Simulation summary

PET-OMat-S (machine-learned potential) gives a neutral Ti vacancy (16-fold site) in Be3Ti in C2/m (36-atom cell, Be-rich) an E_f of 2.00 eV.
GGA-PBE predicts that a neutral oxygen vacancy (V_O) (4-fold site) in ScInO3 in No. 194 (30-atom supercell, referenced to the pure elements) (remark: doubtful: it includes the strain energy of another functional's geometry) has an E_f of 4.42 eV.
LDA gives the (100) face of PdPtSi2 in No. 31 (t_film = 7.1 Å) a surface energy σ of 1.78 J/m^2.
MACE-MPA-0 (machine-learned potential) predicts that ZnMgCdO3 in No. 1 has a volume of 13.8 Å3/atom.